bixbyite indium sesquioxide (#206), Os-for-In substitution (OsIn), charge +3, spin 1, on the In site with 6 O at a mean 2.19 Å, about C2 symmetry, nucleus: In with 6 O at 2.10 to 2.38 Å, 3.92 Å from the atom with the most spin, mean of 2 alike; HSE; quadrupolar coupling constant CQ of ¹¹⁵In: -176 MHz; asymmetry parameter η: 0.88; Voronoi spin population of the atom: 0.001 electrons
beta-Ga2O3 (C2/m), In on Ga's site next to Zn on Ga's site, charge 0, spin 1/2, on the Ga site with 4 O at a mean 1.84 Å and the Ga site with 6 O at a mean 2.00 Å, about Cs symmetry, nucleus: In with 6 O at 2.07 to 2.20 Å, part of the defect, 3.7 Å from the atom with the most spin; PBEsol on HSE06 geometries; quadrupolar coupling constant CQ of ¹¹⁵In: 116 MHz; Voronoi spin population of the atom: 0.000 electrons
monoclinic indium gallium zinc oxide (#10), Hf-for-In substitution neighboring a Zn-on-Ga antisite (HfIn–ZnGa), Ga and Zn ordered in rows, charge +1, spin 1/2, on the In site with 6 O at a mean 2.19 Å, about Cs symmetry, nucleus: In with 6 O at 2.15 to 2.25 Å, 3.14 Å from the atom with the most spin; DD-PBE0 on HSE06 geometries; quadrupolar coupling constant CQ of ¹¹⁵In: 188 MHz; Voronoi spin population of the atom: -0.002 electrons
wurtzite gallium(III) nitride, Fe-for-Ga substitution neighboring an In-for-Ga substitution (FeGa–InGa), charge +1, spin 2, about Cs symmetry, nucleus: In with 4 N at 2.09 to 2.16 Å, part of the defect, 3.2 Å from the atom with the most spin; DD-PBE0 on HSE06 geometries; quadrupolar coupling constant CQ of ¹¹⁵In: 146 MHz; Voronoi spin population of the atom: 0.004 electrons